Within r²SCAN shifted to the HSE06 gap + SOC, Cs3Sn2GeBr9 [P-3m1] is found to have a calculated absorption onset energy minus bandgap of 0.00 eV, a direct absorption edge (α = 10 μm⁻¹) of 1.71 eV, an α<sub>dir</sub>(589 nm) of 16 per μm and a photovoltaic efficiency limit of a 0.5 μm film from direct optical transitions of 11.3 %. Within DFT (r2SCAN), InCuPd<sub>4</sub> [C2/m, #12] is found to have an interband part of Im ε(ω) at a photon energy of 3 eV of 9.7 and an interband part of Im ε(ω) at a photon energy of 5 eV of 5.2.